DFT results

HSE06 gives the point defect Fe_Ti in anatase (titania) (charge +2, spin 2, about Cs symmetry, nucleus: Ti with 6 O at 1.89 to 2.03 Å, 3.02 Å from the atom with the most spin) (remark: hardly checked against measurements for such a metal; a lower, rearranged state exists) an isotropic hyperfine parameter a for ⁴⁷Ti of -1.39 MHz and an A_dip(⁴⁷Ti) (A∥ = A_iso + 2A_dip) of -0.23 MHz.